Q: What does r2SCAN give for half-Heusler ZrCoBi?
A: The shear modulus μ is 70 GPa and the Young's modulus E is 178 GPa.

Task: estimate the r2SCAN result for InNbO3 [#109].
Answer: ΔHf -2.30 eV per atom

Task: estimate the r2SCAN result for Sc3ZnN(100) surface [#221].
Answer: surface formation energy 1.46 J/m^2

Q: What does r2SCAN give for Ta4Nb4Ru [#139]?
A: The atomic volume is 17.4 Å^3/atom.

Task: estimate the r2SCAN result for an interstitial oxygen atom in B20 nickel monosilicide.
Answer: volume change on inserting one O atom 14.8 Å³ and net cell magnetic moment change ΔM for one added O atom 0.00 μ_B

Q: What does r2SCAN give for Ta6MnAl6 [#166]?
A: The shear modulus μ is 115 GPa and the Young's modulus E is 283 GPa.

Task: estimate the r2SCAN result for PtSc7B24O48 [#1] (remark: the magnetic order is undecided).
Answer: magnetic moment per atom 0.01 μB per atom

Task: estimate the r2SCAN result for RuTaO4 [#65] (remark: the magnetic order is undecided).
Answer: magnetic moment per atom 0.17 μB per atom